Computed values

orthorhombic YTaIr2Sb2 (Pmn21) by PET-OMAD-S+D3(BJ) (machine-learned potential) (remark: without LO-TO splitting) → highest zone-center phonon 235 cm⁻¹
elpasolite Cs2NaBiF6 (Fm-3m), point defect H(i)[0], 30-atom cell, chemical potentials of the pure elements by MS1 (remark: doubtful: it includes the strain energy of another functional's geometry) → formation energy 2.61 eV
tetragonal Ba2SrGa (P4/mmm) by DFT-HSE06 → density of states within about 0.2 eV of the Fermi level 0.610 states/eV per atom, mean Fermi velocity 4.032 10⁵ m/s
(11-20)-oriented rhombohedral SrAuAg2 surface (R3m), 4.7 Å slab by DFT-HSE06 → density of states within about 0.2 eV of the Fermi level 0.252 states/eV per atom
HfCuAl2 (P4/mmm), Zr substituting for Hf, 1 in 8 by PET-OMat-S (machine-learned potential) → substitution energy -0.29 eV
Hf2FeIn (P4/mmm), (110) surface, 10.7 Å film by MACE-MPA-0 (machine-learned potential) → surface energy 1.38 J/m²
tetragonal Ca2Ag4ZnGa3 (P-4m2), point defect V(Ag)[0] (site 3 of 3), 30-atom cell, chemical potentials of the pure elements by DFT-HSE06 (remark: doubtful: it includes the strain energy of another functional's geometry) → formation energy 0.38 eV
rhombohedral V2GaC (R-3m) by MS0 → density of states within about 0.2 eV of the Fermi level 0.635 states/eV per atom, mean Fermi velocity 3.147 10⁵ m/s
orthorhombic VCu7Ru (Imm2) by MACE-MPA-0 (machine-learned potential) → transverse speed of sound in a polycrystal 2.432 km/s, elastic Debye temperature 350.1 K
tetragonal Ta4CoSi (P4/mcc) by DFT-r2SCAN → volume 15.8 Å³ per atom
tetragonal MgLaPd2Ga (I-4m2), point defect Ga(La)[0], 25-atom cell, chemical potentials of the pure elements by DFT-HSE06 (remark: doubtful: it includes the strain energy of another functional's geometry) → formation energy 1.84 eV
monoclinic RbTlS (C2/m), point defect Tl(S)[0], supercell of 36 atoms by DD-r2SCANH (remark: doubtful) → calculated widest gap near the Fermi level 1.575 eV
Ru3Co6Cu5 (P3m1), Au substituting for Ru (site 2 of 3), 16.7% Au by DFT-r2SCAN (remark: doubtful: the result may have an error that comes from the set-up or the analysis) → net spin moment of the cell 22.42 μB
triclinic In2SiS2Se (P-1), nanosheet, number of layers: 2 by r2SCAN-L → ionization energy 4.69 eV
rhombohedral Pu2Zn3Ga (R-3m) by DFT (LDA) (remark: doubtful: it includes the strain energy of another functional's geometry) → energy of mixing from PuZn2 and PuGa2 in the Fd-3m structure -24.03 meV/atom
(101)-oriented tetragonal Sc5CoAg4 surface (P4/mmm), 9.6 Å slab by BEEF-vdW → calculated band gap 0.00 eV
Zr2Ni2Au (P4/mbm), (101) surface, 10.4 Å film by DFT-r2SCAN → work function 3.47 eV
tetragonal Mg3ScPt12 (P4/mmm) by rev-vdW-DF2 → density of states within about 0.4 eV of the Fermi level 0.756 states/eV per atom
(110)-oriented orthorhombic MnGaB surface (Cmmm), 5.5 Å slab by CHGNet 0.3.0 (machine-learned potential) → surface energy 1.27 J/m²
Sc3P2 (Pnma) by MS-B86bl (remark: doubtful: it includes the strain energy of another functional's geometry) → formation energy -1.30 eV per atom
monoclinic Rb8Pt2AsP3 (Cm) by DFT-r2SCAN → formation energy -0.47 eV per atom
trigonal magnesium iodide (MgI2) (P3m1), nanosheet, number of layers: 4 by r2SCAN+D3(BJ) → cleavage energy 0.20 J/m²
Ag4Hg2SiGeSe4Te4 (C2) by DFT-r2SCAN → electron effective mass 0.06 electron masses
orthorhombic NbCo5 (Cmmm) by SCAN+rVV10 (remark: doubtful: it includes the strain energy of another functional's geometry) → formation energy -0.03 eV per atom
(10-10)-oriented hexagonal Mg5Bi surface (P-62m), 4.8 Å slab by PET-OMat-S (machine-learned potential) → surface energy 0.63 J/m²
orthorhombic LuAP (LuAlO3) (Imma), point defect In(Al), substitution level 1/8 by DFT-HSE06 → calculated widest gap near the Fermi level 6.033 eV, calculated gap between filled and empty levels 6.033 eV
CrPdAu2 (P4/mmm) by DFT (LDA) → magnetic moment 1.04 μB per atom
orthorhombic Cu2SiS3 (Cmc21) by DFT-HSE06 → formation energy -0.58 eV per atom
TiVO4 (Imm2) by HSEsol → magnetic moment 0.17 μB per atom
monoclinic Ag2Zn3Al2 (C2/m), point defect B(i)[0], 28-atom cell, chemical potentials of the pure elements by r2SCAN+D4+SOC (remark: doubtful: it includes the strain energy of another functional's geometry) → formation energy 1.49 eV
BeHgS2 (I-42d), Ag dopant on a Be site, 1 of 8 replaced by DD-r2SCANH (remark: doubtful: differences from other cells or methods may come from unequal k-meshes, smearings or other settings) → calculated widest gap near the Fermi level 1.547 eV, net spin moment of the cell 1 μB, largest spin moment on one atom 0.169 μB
hexagonal SrAg3Al2 (P6/mmm), point defect In(Ag), substitution level 1/18 by PET-OMAD-S (machine-learned potential) → substitution energy 0.16 eV